formula & theory & self-diffusion activation energy in the solute-covered boundary [eV] & segregation energy E_seg [eV] \\
\hline
Cu with 0.072% Ta, 120 nm grains and Σ5(100) twist boundaries & GGA-PBE & 1.18 & -0.638 \\